Simulation summary

At the DFT (PBEsol) level, the (001) surface plane of orthorhombic SnPb₂S₃ (space group Pmmn) (11.8 Å film) shows a mean distance to the closest neighbouring atom of 2.686 Å, a film thickness (nucleus to nucleus) of 8.749 Å and a minimum interatomic distance of 2.598 Å.
According to PBEsol+DMFT, the (100) surface plane of tetragonal AlNiCoRu (space group I-4m2) (3.6 Å film) has a max. long-lived d moment (PM state) of 1.047 μB, a max. d-shell μ_inst of 1.670 μB and a quasi-particle mass in units of the bare band mass of 2.174.